Calculated properties

TaPd2Au (Fmmm) by PBEsol → atomic volume 15.5 Å³ per atom
Ir4CoAl5(101) slab (P4/mmm), 11.6 Å film by HSE06 → net spin moment 0.06 Bohr magnetons per atom
HfPtSe2Te2 (Cm), ultrathin sheet, 1 layer by rVV10 → energy of cleavage 0.43 J m⁻²
InAu2Sb(100) slab (Pmmn), 4.3 Å film by MACE-MPA-0 (machine-learned potential) → specific surface energy 0.43 J m⁻²
NaLiCuF6(11-20) slab (P312), 5.0 Å film by r2SCAN → E_vac − E_VBM 8.89 eV
ordered Ba0.5Ca0.5Mg0.5Zn0.5 (F-43m), neutral vacancy on the Mg sublattice, 32-atom cell by r²SCAN+SOC → density of states within about 0.4 eV of the Fermi energy 0.843 states/eV per atom
TiTaMoRu (F-43m), neutral Ru antisite on the Ti site, 32-atom cell, from the pure elements by MACE-MPA-0 (machine-learned potential) → energy of formation 1.84 eV
CuHgO2 (C2/m) by HSE06 → largest on-site spin moment 0.726 Bohr magnetons
RbZnP(11-20) slab (P-6m2), 6.1 Å film by r2SCAN → E_vac − E_VBM 3.70 eV
Zr2Pt2GaSb(110) slab (I-42d), 6.6 Å film by HSEsol → electron work function 4.02 eV
W2Mo3 (I4/mmm), (110) surface, 8.9 Å film by r²SCAN+SOC → electron work function 4.75 eV
RbGdO2(11-20) slab (R-3m), 3.5 Å film by r2SCAN → specific surface energy 0.79 J m⁻²
MgCoAs (Pnma) by LDA → density of states within about 0.4 eV of the Fermi energy 0.612 states/eV per atom
ordered Sc2Sn0.75Ge0.25Se (R-3m) by PET-OMAD-S (machine-learned potential) → heat of formation -1.18 eV/atom
Y6Ge2As3Se (P-1), neutral Se antisite on the Ge site, 36-atom cell, from the pure elements by PBEsol → energy of formation -2.98 eV
ordered HfS0.75Se0.75Te0.5 (Cm), As-on-Se substitution (site 2 of 3), 1 in 6 by OFR2 → density of states within about 0.4 eV of the Fermi energy 0.170 states/eV per atom